trigonal GeSe₂ (germanium diselenide) (P3̄m1, no. 164) by MS2 (remark: doubtful: it includes the strain energy of another functional's geometry) -> relative energy vs. the P41212 polymorph 56.55 meV/atom